Relaxed structures from a DFT study of B on Si's site at the Si core of the Frank partial of vacancy type in SiC (P63mc)

They can include metastable forms and reference structures, such as a clean host or a free molecule. Learned potentials proposed many of the starting structures, and made any amorphous part.

The defect in the perfect supercell (BC384Si383, charge -1), relaxed in r2SCAN:
768
Lattice="15.992 -20.1532 0 15.992 20.1532 0 0 0 12.3107" pbc="T T T"
C 15.996 -18.285 0.006
Si 17.766 -17.648 0.004
C 17.769 -15.746 0.001
Si 15.993 -15.123 0.001
C 10.661 -13.228 0
C 15.992 -13.23 0
C 21.322 -13.23 0.001
Si 14.216 -12.6 0
Si 19.545 -12.6 0
C 8.884 -10.701 0
C 14.215 -10.703 0
C 19.546 -10.703 0
Si 10.661 -10.078 0
Si 15.992 -10.08 0
Si 21.323 -10.079 0
C 10.661 -8.189 0
C 15.992 -8.19 0
C 21.323 -8.19 0
Si 7.103 -7.554 0.001
Si 12.437 -7.558 0
Si 17.769 -7.559 0
Si 23.101 -7.558 0
C 7.102 -5.661 0.001
C 12.437 -5.663 0
C 17.769 -5.664 0
C 23.101 -5.663 0
Si 5.319 -5.033 0.004
Si 10.658 -5.039 0
Si 15.992 -5.04 0
Si 21.325 -5.04 0
Si 26.659 -5.038 0.001
C 10.658 -3.151 0
C 15.992 -3.151 0
C 21.324 -3.151 0
C 26.657 -3.151 0.001
C 5.31 -3.148 0.006
Si 3.507 -2.523 0.027
Si 8.877 -2.52 0.001
Si 14.214 -2.52 0
Si 19.547 -2.52 0
Si 24.883 -2.52 0
C 3.55 -0.627 -0.001
C 8.882 -0.625 0
C 14.215 -0.625 0
C 19.546 -0.625 0
C 24.878 -0.625 0
C 30.209 -0.627 0.003
Si 5.319 -0.007 0.002
Si 10.658 -0.002 0
Si 15.991 -0.001 0
Si 21.325 -0.002 0
Si 26.659 -0.004 0.001
C 5.328 1.885 0
C 10.66 1.887 0
C 15.992 1.887 0
C 21.323 1.887 0
C 26.654 1.887 0
Si 7.102 2.515 0.001
Si 12.437 2.519 0
Si 17.769 2.519 0
Si 23.101 2.518 0
Si 28.434 2.514 0.001
C 7.107 4.412 0
C 12.438 4.413 0
C 17.769 4.413 0
C 23.1 4.413 0
C 28.43 4.411 0
Si 5.328 5.032 0.001
Si 10.66 5.037 0
Si 15.992 5.039 0
Si 21.323 5.038 0
Si 26.655 5.035 0
C 10.662 6.926 0
C 15.992 6.926 0
C 21.323 6.926 0
Si 8.884 7.557 0
Si 14.215 7.56 0
Si 19.546 7.559 0
Si 24.877 7.557 0
C 8.885 9.452 0
C 14.216 9.453 0
C 19.545 9.453 0
Si 10.663 10.077 0
Si 15.993 10.081 0.001
Si 21.32 10.08 0.001
C 10.663 11.965 0
C 15.993 11.966 0.002
C 21.32 11.968 0.002
Si 12.442 12.6 0.001
Si 17.767 12.607 0.003
C 12.44 14.491 0.001
C 17.768 14.493 0.002
Si 16.006 15.163 0.022
Si 14.263 17.631 0.024
Si 16.01 20.109 0.029
C 16.049 17.043 0.097
Si 15.11 -17.648 1.539
C 15.104 -15.746 1.539
Si 13.329 -15.122 1.539
Si 18.655 -15.123 1.539
C 13.327 -13.23 1.539
C 18.657 -13.23 1.539
Si 11.551 -12.598 1.539
Si 16.88 -12.6 1.539
C 11.55 -10.702 1.539
C 16.881 -10.703 1.539
C 22.211 -10.702 1.539
Si 7.995 -10.076 1.539
Si 13.326 -10.079 1.539
Si 18.657 -10.08 1.539
C 7.994 -8.188 1.539
C 13.326 -8.19 1.539
C 18.657 -8.19 1.539
C 23.989 -8.189 1.539
Si 9.77 -7.557 1.539
Si 15.103 -7.559 1.539
Si 20.435 -7.559 1.539
Si 25.767 -7.557 1.539
C 9.77 -5.663 1.539
C 15.103 -5.664 1.539
C 20.435 -5.664 1.539
C 25.766 -5.663 1.539
Si 7.99 -5.038 1.539
Si 13.325 -5.04 1.539
Si 18.658 -5.04 1.539
Si 23.992 -5.039 1.539
C 13.325 -3.151 1.539
C 18.658 -3.151 1.539
C 23.99 -3.151 1.539
C 29.322 -3.151 1.539
C 2.552 -3.11 1.539
C 7.989 -3.15 1.539
Si 6.203 -2.521 1.539
Si 11.546 -2.52 1.539
Si 16.881 -2.52 1.539
Si 22.215 -2.52 1.539
Si 27.554 -2.521 1.539
C 0.888 -0.74 1.539
C 6.216 -0.626 1.539
C 11.549 -0.625 1.539
C 16.881 -0.625 1.539
C 22.212 -0.625 1.539
C 27.544 -0.625 1.539
Si 2.631 -0.044 1.539
Si 7.989 -0.003 1.539
Si 13.325 -0.001 1.539
Si 18.658 -0.001 1.539
Si 23.991 -0.002 1.539
Si 29.327 -0.007 1.539
C 2.658 1.868 1.539
C 7.995 1.887 1.539
C 13.326 1.887 1.539
C 18.657 1.887 1.539
C 23.989 1.887 1.539
C 29.319 1.886 1.539
Si 4.432 2.505 1.539
Si 9.77 2.517 1.539
Si 15.103 2.519 1.539
Si 20.435 2.519 1.539
Si 25.768 2.517 1.539
C 4.44 4.407 1.539
C 9.772 4.413 1.539
C 15.104 4.414 1.539
C 20.434 4.413 1.539
C 25.765 4.413 1.539
Si 7.994 5.035 1.539
Si 13.326 5.038 1.539
Si 18.658 5.038 1.539
Si 23.989 5.037 1.539
C 7.996 6.925 1.539
C 13.327 6.926 1.539
C 18.657 6.926 1.539
C 23.988 6.926 1.539
Si 6.218 7.555 1.539
Si 11.55 7.559 1.539
Si 16.881 7.56 1.539
Si 22.211 7.559 1.539
C 11.551 9.453 1.539
C 16.88 9.452 1.539
C 22.21 9.453 1.539
Si 7.997 10.075 1.539
Si 13.329 10.08 1.539
Si 18.656 10.081 1.539
C 13.329 11.966 1.539
C 18.655 11.965 1.539
Si 15.108 12.607 1.539
Si 20.424 12.609 1.539
C 15.106 14.493 1.539
C 20.419 14.504 1.539
Si 13.335 15.119 1.539
Si 18.631 15.162 1.539
B 16.881 17.63 1.539
C 16.049 17.043 2.982
Si 16.01 20.109 3.049
C 15.996 -18.285 3.072
Si 17.766 -17.648 3.074
C 17.769 -15.746 3.077
Si 15.993 -15.123 3.077
C 10.661 -13.228 3.078
C 15.992 -13.231 3.078
C 21.322 -13.23 3.077
Si 14.216 -12.6 3.078
Si 19.545 -12.6 3.077
C 8.884 -10.701 3.078
C 14.215 -10.703 3.078
C 19.546 -10.703 3.078
Si 10.661 -10.078 3.078
Si 15.992 -10.08 3.078
Si 21.323 -10.079 3.078
C 10.661 -8.189 3.078
C 15.992 -8.19 3.078
C 21.323 -8.19 3.078
Si 7.103 -7.554 3.077
Si 12.437 -7.558 3.078
Si 17.769 -7.559 3.078
Si 23.101 -7.558 3.078
C 7.102 -5.661 3.077
C 12.437 -5.663 3.078
C 17.769 -5.664 3.078
C 23.101 -5.663 3.078
Si 5.319 -5.032 3.074
Si 10.658 -5.039 3.078
Si 15.992 -5.04 3.078
Si 21.325 -5.04 3.078
Si 26.659 -5.038 3.077
C 10.658 -3.151 3.078
C 15.992 -3.151 3.078
C 21.324 -3.151 3.078
C 26.657 -3.151 3.077
C 5.31 -3.148 3.071
Si 3.506 -2.523 3.051
Si 8.877 -2.52 3.077
Si 14.214 -2.52 3.078
Si 19.547 -2.52 3.078
Si 24.883 -2.52 3.078
C 3.55 -0.627 3.079
C 8.882 -0.625 3.078
C 14.215 -0.625 3.078
C 19.546 -0.625 3.078
C 24.878 -0.625 3.078
C 30.209 -0.627 3.075
Si 5.319 -0.007 3.076
Si 10.658 -0.002 3.078
Si 15.991 -0.001 3.078
Si 21.325 -0.002 3.078
Si 26.659 -0.004 3.077
C 5.328 1.885 3.078
C 10.66 1.887 3.078
C 15.992 1.887 3.078
C 21.323 1.887 3.078
C 26.654 1.887 3.078
Si 7.103 2.515 3.077
Si 12.437 2.519 3.078
Si 17.769 2.519 3.078
Si 23.101 2.518 3.078
Si 28.434 2.514 3.077
C 7.107 4.412 3.078
C 12.438 4.413 3.078
C 17.769 4.413 3.078
C 23.1 4.413 3.078
C 28.43 4.411 3.078
Si 5.328 5.032 3.077
Si 10.66 5.037 3.078
Si 15.992 5.039 3.078
Si 21.323 5.038 3.078
Si 26.655 5.035 3.078
C 10.662 6.926 3.078
C 15.992 6.926 3.078
C 21.323 6.926 3.078
Si 8.884 7.557 3.078
Si 14.215 7.56 3.078
Si 19.546 7.559 3.078
Si 24.877 7.557 3.078
C 8.885 9.452 3.078
C 14.216 9.453 3.078
C 19.545 9.453 3.078
Si 10.663 10.077 3.078
Si 15.993 10.081 3.077
Si 21.32 10.08 3.077
C 10.663 11.965 3.078
C 15.993 11.966 3.076
C 21.32 11.968 3.076
Si 12.442 12.6 3.077
Si 17.767 12.607 3.075
C 12.441 14.491 3.077
C 17.768 14.493 3.076
Si 16.006 15.163 3.057
Si 14.263 17.63 3.054
Si 15.11 -17.649 4.61
C 15.105 -15.747 4.615
Si 13.329 -15.122 4.616
Si 18.656 -15.122 4.615
C 13.327 -13.23 4.617
C 18.657 -13.23 4.616
Si 11.551 -12.598 4.617
Si 16.88 -12.6 4.616
C 11.55 -10.703 4.617
C 16.881 -10.703 4.617
C 22.211 -10.702 4.616
Si 7.995 -10.076 4.616
Si 13.326 -10.079 4.617
Si 18.657 -10.08 4.617
C 7.994 -8.188 4.616
C 13.326 -8.19 4.617
C 18.657 -8.19 4.617
C 23.989 -8.189 4.617
Si 9.77 -7.557 4.616
Si 15.103 -7.559 4.617
Si 20.435 -7.559 4.617
Si 25.768 -7.556 4.616
C 9.77 -5.663 4.616
C 15.103 -5.664 4.617
C 20.435 -5.664 4.617
C 25.767 -5.663 4.617
Si 7.99 -5.038 4.615
Si 13.325 -5.04 4.617
Si 18.658 -5.04 4.617
Si 23.992 -5.039 4.617
C 2.664 -3.151 4.616
C 7.988 -3.15 4.614
C 13.325 -3.151 4.617
C 18.658 -3.151 4.617
C 23.991 -3.151 4.617
C 29.336 -3.147 4.604
Si 6.203 -2.521 4.61
Si 11.546 -2.52 4.616
Si 16.881 -2.52 4.617
Si 22.215 -2.52 4.617
Si 27.558 -2.52 4.61
C 0.89 -0.627 4.615
C 6.216 -0.626 4.616
C 11.549 -0.625 4.617
C 16.881 -0.625 4.617
C 22.212 -0.625 4.617
C 27.545 -0.626 4.616
Si 2.662 -0.008 4.613
Si 7.99 -0.003 4.616
Si 13.325 -0.001 4.617
Si 18.658 -0.001 4.617
Si 23.992 -0.002 4.617
Si 29.328 -0.008 4.61
C 2.665 1.886 4.617
C 7.995 1.887 4.616
C 13.326 1.887 4.617
C 18.657 1.887 4.617
C 23.989 1.887 4.617
C 29.32 1.884 4.615
Si 4.439 2.514 4.616
Si 9.77 2.518 4.616
Si 15.103 2.519 4.617
Si 20.435 2.519 4.617
Si 25.768 2.517 4.616
C 4.442 4.412 4.617
C 9.772 4.413 4.617
C 15.103 4.413 4.617
C 20.434 4.413 4.617
C 25.765 4.413 4.617
Si 7.994 5.036 4.616
Si 13.326 5.038 4.617
Si 18.657 5.038 4.617
Si 23.989 5.037 4.617
C 7.996 6.925 4.617
C 13.327 6.926 4.617
C 18.657 6.926 4.617
C 23.988 6.926 4.617
Si 6.219 7.555 4.616
Si 11.55 7.559 4.617
Si 16.88 7.56 4.617
Si 22.211 7.558 4.616
C 11.551 9.453 4.617
C 16.88 9.453 4.616
C 22.21 9.453 4.616
Si 7.997 10.075 4.617
Si 13.329 10.081 4.616
Si 18.657 10.08 4.616
C 13.33 11.968 4.616
C 18.656 11.966 4.616
Si 15.109 12.61 4.61
Si 20.431 12.6 4.616
C 15.112 14.505 4.605
C 20.433 14.491 4.617
Si 13.337 15.121 4.612
Si 18.653 15.119 4.612
Si 16.879 17.63 4.569
Si 0.005 -0.009 6.15
Si 15.994 15.122 6.149
C 15.998 17.006 6.142
Si 14.224 17.632 6.149
C 15.993 -18.269 6.155
Si 17.769 -17.64 6.154
C 17.769 -15.742 6.155
Si 15.992 -15.122 6.154
C 10.662 -13.228 6.155
C 15.992 -13.23 6.155
C 21.323 -13.228 6.155
Si 14.216 -12.599 6.155
Si 19.545 -12.599 6.155
C 8.884 -10.702 6.155
C 14.215 -10.703 6.155
C 19.546 -10.703 6.155
Si 10.661 -10.078 6.155
Si 15.992 -10.08 6.155
Si 21.323 -10.079 6.155
C 10.661 -8.189 6.155
C 15.992 -8.19 6.155
C 21.323 -8.19 6.155
Si 7.105 -7.556 6.155
Si 12.437 -7.559 6.155
Si 17.769 -7.559 6.155
Si 23.102 -7.558 6.155
C 7.106 -5.663 6.155
C 12.437 -5.663 6.155
C 17.769 -5.664 6.155
C 23.101 -5.663 6.156
Si 5.326 -5.038 6.154
Si 10.658 -5.04 6.155
Si 15.991 -5.04 6.155
Si 21.325 -5.04 6.156
Si 26.661 -5.038 6.154
C 5.327 -3.151 6.155
C 10.658 -3.151 6.155
C 15.991 -3.151 6.155
C 21.325 -3.151 6.156
C 26.662 -3.15 6.153
Si 3.546 -2.521 6.15
Si 8.877 -2.521 6.154
Si 14.213 -2.52 6.155
Si 19.548 -2.52 6.156
Si 24.885 -2.52 6.154
C 3.553 -0.625 6.155
C 8.882 -0.625 6.155
C 14.214 -0.625 6.155
C 19.547 -0.625 6.155
C 24.879 -0.625 6.155
C 30.209 -0.626 6.154
Si 5.326 -0.004 6.155
Si 10.658 -0.002 6.155
Si 15.991 -0.001 6.155
Si 21.325 -0.002 6.155
Si 26.659 -0.004 6.154
C 5.33 1.887 6.155
C 10.66 1.887 6.155
C 15.992 1.887 6.155
C 21.323 1.887 6.155
C 26.655 1.886 6.155
Si 7.105 2.517 6.155
Si 12.437 2.519 6.155
Si 17.769 2.519 6.155
Si 23.102 2.518 6.155
Si 28.435 2.514 6.154
C 7.107 4.413 6.155
C 12.438 4.413 6.155
C 17.769 4.414 6.155
C 23.1 4.413 6.155
C 28.431 4.411 6.155
Si 5.329 5.035 6.155
Si 10.66 5.037 6.155
Si 15.992 5.039 6.155
Si 21.323 5.038 6.155
Si 26.655 5.035 6.155
C 10.662 6.926 6.155
C 15.992 6.927 6.155
C 21.323 6.926 6.155
Si 8.884 7.557 6.155
Si 14.215 7.56 6.155
Si 19.546 7.559 6.155
Si 24.877 7.557 6.155
C 8.885 9.452 6.155
C 14.216 9.454 6.155
C 19.545 9.453 6.155
Si 10.663 10.078 6.155
Si 15.992 10.082 6.154
Si 21.322 10.078 6.155
C 10.664 11.965 6.155
C 15.992 11.969 6.154
C 21.322 11.964 6.155
Si 12.443 12.6 6.154
Si 17.769 12.601 6.154
C 12.443 14.493 6.153
C 17.77 14.491 6.155
Si 15.107 -17.641 7.694
C 15.104 -15.743 7.694
Si 13.328 -15.12 7.694
Si 18.656 -15.12 7.694
C 13.327 -13.229 7.694
C 18.657 -13.229 7.694
Si 11.55 -12.598 7.694
Si 16.88 -12.6 7.694
C 11.55 -10.702 7.694
C 16.88 -10.703 7.694
C 22.212 -10.702 7.694
Si 7.995 -10.077 7.694
Si 13.326 -10.079 7.694
Si 18.657 -10.08 7.694
C 7.995 -8.189 7.694
C 13.326 -8.19 7.694
C 18.657 -8.19 7.694
C 23.99 -8.189 7.694
Si 9.771 -7.558 7.694
Si 15.103 -7.559 7.694
Si 20.435 -7.559 7.694
Si 25.769 -7.556 7.694
C 9.771 -5.663 7.694
C 15.103 -5.664 7.694
C 20.435 -5.664 7.694
C 25.769 -5.662 7.694
Si 7.992 -5.039 7.694
Si 13.325 -5.04 7.694
Si 18.658 -5.04 7.694
Si 23.993 -5.039 7.694
C 2.665 -3.151 7.694
C 7.993 -3.151 7.694
C 13.325 -3.151 7.694
C 18.658 -3.151 7.694
C 23.993 -3.151 7.694
C 29.325 -3.149 7.694
Si 6.213 -2.521 7.694
Si 11.545 -2.52 7.694
Si 16.881 -2.52 7.694
Si 22.216 -2.52 7.694
Si 27.551 -2.52 7.694
C 0.889 -0.626 7.694
C 6.218 -0.625 7.694
C 11.548 -0.625 7.694
C 16.881 -0.625 7.694
C 22.213 -0.625 7.694
C 27.545 -0.625 7.694
Si 2.664 -0.005 7.694
Si 7.992 -0.003 7.694
Si 13.325 -0.002 7.694
Si 18.658 -0.001 7.694
Si 23.992 -0.003 7.694
Si 29.325 -0.005 7.694
C 2.665 1.886 7.694
C 7.995 1.887 7.694
C 13.326 1.887 7.694
C 18.657 1.888 7.694
C 23.989 1.887 7.694
C 29.32 1.886 7.694
Si 4.44 2.515 7.694
Si 9.771 2.518 7.694
Si 15.103 2.519 7.694
Si 20.435 2.519 7.694
Si 25.769 2.516 7.694
C 4.442 4.412 7.694
C 9.773 4.413 7.694
C 15.103 4.414 7.694
C 20.434 4.414 7.694
C 25.766 4.412 7.694
Si 7.995 5.036 7.694
Si 13.326 5.038 7.694
Si 18.657 5.039 7.694
Si 23.99 5.036 7.694
C 7.996 6.926 7.694
C 13.327 6.927 7.694
C 18.657 6.927 7.694
C 23.988 6.926 7.694
Si 6.219 7.556 7.694
Si 11.55 7.559 7.694
Si 16.88 7.561 7.694
Si 22.211 7.558 7.694
C 11.551 9.453 7.694
C 16.88 9.454 7.694
C 22.211 9.452 7.694
Si 7.997 10.076 7.694
Si 13.328 10.08 7.694
Si 18.657 10.079 7.694
C 13.328 11.967 7.694
C 18.657 11.965 7.694
Si 15.106 12.603 7.694
Si 20.433 12.598 7.694
C 15.107 14.494 7.694
C 20.434 14.49 7.694
Si 13.332 15.118 7.694
Si 18.655 15.116 7.694
Si 16.88 17.632 7.694
C 15.993 -18.269 9.234
Si 17.769 -17.64 9.235
C 17.769 -15.742 9.233
Si 15.992 -15.122 9.235
C 10.662 -13.228 9.233
C 15.992 -13.23 9.233
C 21.323 -13.228 9.233
Si 14.216 -12.599 9.233
Si 19.545 -12.599 9.233
C 8.884 -10.702 9.233
C 14.215 -10.703 9.233
C 19.546 -10.703 9.233
Si 10.661 -10.078 9.233
Si 15.992 -10.08 9.233
Si 21.323 -10.079 9.233
C 10.661 -8.189 9.233
C 15.992 -8.19 9.233
C 21.323 -8.19 9.233
Si 7.105 -7.556 9.233
Si 12.437 -7.558 9.233
Si 17.769 -7.559 9.233
Si 23.101 -7.558 9.233
C 7.106 -5.663 9.233
C 12.437 -5.663 9.233
C 17.769 -5.664 9.233
C 23.101 -5.663 9.233
Si 5.326 -5.038 9.235
Si 10.658 -5.04 9.234
Si 15.991 -5.04 9.233
Si 21.325 -5.04 9.233
Si 26.66 -5.038 9.234
C 5.327 -3.151 9.234
C 10.658 -3.151 9.234
C 15.991 -3.151 9.233
C 21.324 -3.151 9.233
C 26.661 -3.15 9.236
Si 3.546 -2.521 9.238
Si 8.877 -2.521 9.235
Si 14.213 -2.52 9.233
Si 19.548 -2.52 9.233
Si 24.885 -2.52 9.234
C 3.553 -0.626 9.233
C 8.882 -0.625 9.234
C 14.214 -0.625 9.233
C 19.547 -0.625 9.233
C 24.879 -0.625 9.233
C 30.209 -0.626 9.234
Si 0.005 -0.009 9.239
Si 5.326 -0.004 9.234
Si 10.658 -0.002 9.233
Si 15.991 -0.001 9.233
Si 21.325 -0.002 9.233
Si 26.659 -0.004 9.234
C 5.33 1.887 9.233
C 10.66 1.887 9.233
C 15.992 1.887 9.233
C 21.323 1.887 9.233
C 26.655 1.886 9.233
Si 7.105 2.517 9.233
Si 12.437 2.519 9.233
Si 17.769 2.519 9.233
Si 23.102 2.518 9.233
Si 28.435 2.514 9.234
C 7.107 4.413 9.233
C 12.438 4.414 9.233
C 17.769 4.414 9.233
C 23.1 4.413 9.233
C 28.431 4.411 9.233
Si 5.329 5.035 9.233
Si 10.661 5.037 9.233
Si 15.992 5.039 9.233
Si 21.323 5.038 9.233
Si 26.655 5.035 9.233
C 10.662 6.926 9.233
C 15.992 6.927 9.233
C 21.323 6.926 9.233
Si 8.884 7.557 9.233
Si 14.215 7.56 9.233
Si 19.546 7.559 9.233
Si 24.877 7.557 9.233
C 8.885 9.452 9.233
C 14.216 9.454 9.233
C 19.545 9.453 9.233
Si 10.663 10.078 9.233
Si 15.992 10.082 9.234
Si 21.322 10.078 9.233
C 10.664 11.966 9.233
C 15.992 11.969 9.235
C 21.322 11.964 9.233
Si 12.443 12.6 9.234
Si 17.769 12.601 9.234
C 12.443 14.493 9.235
C 17.77 14.491 9.233
Si 15.994 15.122 9.239
C 15.998 17.006 9.247
Si 14.224 17.632 9.24
Si 15.11 -17.649 10.779
C 15.105 -15.747 10.774
Si 13.329 -15.122 10.773
Si 18.656 -15.122 10.773
C 13.327 -13.23 10.772
C 18.657 -13.23 10.772
Si 11.551 -12.598 10.772
Si 16.88 -12.6 10.772
C 11.55 -10.702 10.772
C 16.881 -10.703 10.772
C 22.211 -10.702 10.772
Si 7.995 -10.076 10.772
Si 13.326 -10.079 10.772
Si 18.657 -10.08 10.772
C 7.994 -8.188 10.773
C 13.326 -8.19 10.772
C 18.657 -8.19 10.772
C 23.989 -8.189 10.772
Si 9.77 -7.557 10.772
Si 15.103 -7.559 10.772
Si 20.435 -7.559 10.772
Si 25.768 -7.556 10.772
C 9.77 -5.663 10.772
C 15.103 -5.664 10.772
C 20.435 -5.664 10.772
C 25.767 -5.663 10.772
Si 7.99 -5.038 10.774
Si 13.325 -5.04 10.772
Si 18.658 -5.04 10.772
Si 23.992 -5.039 10.772
C 2.664 -3.152 10.772
C 7.988 -3.15 10.774
C 13.325 -3.151 10.772
C 18.658 -3.151 10.772
C 23.991 -3.151 10.772
C 29.336 -3.147 10.784
Si 6.203 -2.521 10.779
Si 11.546 -2.52 10.772
Si 16.881 -2.52 10.772
Si 22.215 -2.52 10.772
Si 27.558 -2.52 10.778
C 0.89 -0.627 10.773
C 6.216 -0.626 10.773
C 11.549 -0.625 10.772
C 16.881 -0.625 10.772
C 22.212 -0.625 10.772
C 27.545 -0.626 10.773
Si 2.662 -0.008 10.776
Si 7.99 -0.003 10.773
Si 13.325 -0.001 10.772
Si 18.658 -0.001 10.772
Si 23.992 -0.002 10.772
Si 29.328 -0.008 10.778
C 2.665 1.886 10.772
C 7.994 1.887 10.772
C 13.326 1.887 10.772
C 18.657 1.887 10.772
C 23.989 1.887 10.772
C 29.32 1.884 10.773
Si 4.439 2.514 10.773
Si 9.77 2.518 10.772
Si 15.103 2.519 10.772
Si 20.435 2.519 10.772
Si 25.768 2.517 10.772
C 4.442 4.412 10.772
C 9.772 4.413 10.772
C 15.103 4.413 10.772
C 20.434 4.413 10.772
C 25.765 4.413 10.772
Si 7.994 5.036 10.772
Si 13.326 5.038 10.772
Si 18.658 5.039 10.772
Si 23.989 5.037 10.772
C 7.996 6.925 10.772
C 13.327 6.926 10.772
C 18.657 6.926 10.772
C 23.988 6.926 10.772
Si 6.218 7.555 10.772
Si 11.55 7.559 10.772
Si 16.88 7.56 10.772
Si 22.211 7.559 10.772
C 11.551 9.453 10.772
C 16.88 9.453 10.772
C 22.21 9.453 10.773
Si 7.997 10.075 10.772
Si 13.329 10.081 10.772
Si 18.657 10.08 10.773
C 13.33 11.968 10.773
C 18.656 11.966 10.773
Si 15.109 12.61 10.778
Si 20.431 12.6 10.773
C 15.112 14.505 10.783
C 20.432 14.491 10.772
Si 13.337 15.121 10.777
Si 18.653 15.119 10.777
Si 16.879 17.63 10.82
